Simulation summary

compound & system & theory & remark & bond length F-C [Å] & height above the adsorbate-free surface's top heavy atom [Å] \\
\hline
clean Pd(111) & F atom (bonded to C; one of 6 alike) of intact adsorbed hexafluoroacetylacetone (enol), surface coverage 0.95 nm⁻² & r²SCAN+rVV10 & - & 1.35 & 2.9 \\
amorphous Al2O3 surface with F at an areal density of 7.2 atoms/nm² & F atom (in CF; bonded to C) of reacted CF2 (split into CF (on Al and O) and F (on Al)), surface coverage 0.90 nm⁻² & r²SCAN+rVV10 & one small patch, and a learned potential made the glass; the surface is metastable, as it has a lower form; other products may be lower & 1.32 & -0.4 \\